LAK on r²SCAN geometries run on InGaZnO4 (amorphous), O atom (neighbours Ga at 1.78 Å (which has 3 O), Ga at 1.89 Å (6 O), Zn at 1.95 Å (4 O); 3.06 Å from the defect) at an O vacancy (charge +1; the missing O was bonded to 2 Ga and 1 Zn; nearest metals Ga at 1.7 Å, Ga at 1.8 Å, Zn at 2.0 Å, In at 3.7 Å and Zn at 3.8 Å) (remark: a learned potential made the glass; this form is never the stable one in HSE06) finished: s-projected atomic spin population (PAW sphere) = 0.004 electrons, p-orbital spin population in the atom's PAW sphere = 0.050 electrons